Calculated properties

Q: What does r²SCAN+rVV10 give for a (10-10) slab in vacuum with 6 cation layers cleaved from bulk wurtzite GaN (space group P6_3mc) (bare slab, in-plane cell relaxed, areas from the unrelaxed cell) (remark: not checked against measurements)?
A: The layer-averaged bond length for cation layer 1 (layer 1 outermost, both faces averaged) is 1.905 Å, the layer-averaged bond length for cation layer 2 (layer 1 outermost, both faces averaged) is 1.954 Å and the layer-averaged bond length for cation layer 3 (layer 1 outermost, both faces averaged) is 1.952 Å.

Task: estimate the r²SCAN+rVV10 result for a free-standing (101) slab of tetragonal (P42/nmc) Hf0.5Zr0.5O2 with 5 cation layers (top and bottom each with 2 replacement(s) of one O by 2 F per 45 Å² cell, alternating atomic layers of Hf and Zr, (hkl) in the 3.6 × 3.6 × 5.2 Å setting) (remark: not checked against measurements).
Answer: average bond distance in metal layer 1 counting from the face with the higher vacuum energy 2.077 Å, average bond distance in metal layer 2 counting from the face with the higher vacuum energy 2.135 Å, average bond distance in metal layer 3 counting from the face with the higher vacuum energy 2.140 Å, average bond distance in metal layer 4 counting from the face with the higher vacuum energy 2.135 Å and average bond distance in metal layer 5 counting from the face with the higher vacuum energy 2.078 Å

Q: What does r²SCAN+rVV10 give for a free-standing (011) slab of monoclinic (P21/c) HfO2 with 8 cation layers (3 HF(ads) per side per cell, cell area 37 Å²) (remark: not checked against measurements)?
A: The layer-averaged bond length for cation layer 1 (layer 1 outermost, both faces averaged) is 2.096 Å, the layer-averaged bond length for cation layer 2 (layer 1 outermost, both faces averaged) is 2.111 Å, the layer-averaged bond length for cation layer 3 (layer 1 outermost, both faces averaged) is 2.122 Å and the layer-averaged bond length for cation layer 4 (layer 1 outermost, both faces averaged) is 2.119 Å.

Q: What does r²SCAN+rVV10 give for a free-standing (001) slab of polar orthorhombic (Pca21) ZrO2 with 6 cation layers (polar axis ∥ c, biaxial strain ε = +3%, uncapped, P+ and P− faces as in the as-cut film) (remark: not checked against measurements; the film left that phase as it relaxed, and what it became depends on the search)?
A: The mean bond length in cation plane 1 from the P+ surface is 2.088 Å, the mean bond length in cation plane 2 from the P+ surface is 2.143 Å, the mean bond length in cation plane 3 from the P+ surface is 2.147 Å, the mean bond length in cation plane 4 from the P+ surface is 2.148 Å, the mean bond length in cation plane 5 from the P+ surface is 2.144 Å and the mean bond length in cation plane 6 from the P+ surface is 2.088 Å.

Q: What does r²SCAN+rVV10 give for a free-standing (11-20) film of 8 cation layers cut from wurtzite (P63mc) ZnO (bare) (remark: not checked against measurements)?
A: The layer-averaged bond length for cation layer 1 (layer 1 outermost, both faces averaged) is 1.890 Å, the layer-averaged bond length for cation layer 2 (layer 1 outermost, both faces averaged) is 1.967 Å, the layer-averaged bond length for cation layer 3 (layer 1 outermost, both faces averaged) is 1.973 Å and the layer-averaged bond length for cation layer 4 (layer 1 outermost, both faces averaged) is 1.970 Å.

Q: What does r²SCAN+rVV10 give for I41/amd TiO2 (anatase) as a freestanding (112) slab 10 cation layers thick (bare surfaces) (remark: not checked against measurements)?
A: The layer-averaged bond length for cation layer 1 (layer 1 outermost, both faces averaged) is 1.855 Å, the layer-averaged bond length for cation layer 2 (layer 1 outermost, both faces averaged) is 1.938 Å, the layer-averaged bond length for cation layer 3 (layer 1 outermost, both faces averaged) is 1.944 Å, the layer-averaged bond length for cation layer 4 (layer 1 outermost, both faces averaged) is 1.944 Å and the layer-averaged bond length for cation layer 5 (layer 1 outermost, both faces averaged) is 1.945 Å.

Q: What does r²SCAN+rVV10 give for a free-standing (100) film of 5 cation layers cut from α-PbO2-type (Pbcn) GeO2 (indexed on a 4.3 × 5.3 × 4.8 Å cell, bare) (remark: not checked against measurements)?
A: The layer-averaged bond length for cation layer 1 (layer 1 outermost, both faces averaged) is 1.836 Å, the layer-averaged bond length for cation layer 2 (layer 1 outermost, both faces averaged) is 1.885 Å and the layer-averaged bond length for cation layer 3 (layer 1 outermost, both faces averaged) is 1.892 Å.